polar orthorhombic (Pca21) Hf0.5Zr0.5O2 with Fe on 12.5% of the cation sites and compensating vacancies on 3.12% of the O sites, stress-free, one quasi-random Hf14Zr14Fe4O62 cell, uniform polarization reversal through the tetragonal structure by DFT (PBEsol) (remark: not checked against measurements) -> activation barrier for ferroelectric switching 68.8 meV per formula unit, ΔE between final and initial polarization states, E_final − E_initial, with dopants kept on their original sites 59.7 meV per formula unit, ferroelectric polarization Ps along c, half of the total reversal 2P_s 43.0 μC/cm2
Ta5P3 (space group Pnma) by rev-vdW-DF2 (remark: not checked against measurements) -> E_form (from solid Ta and black phosphorus) -0.77 eV/atom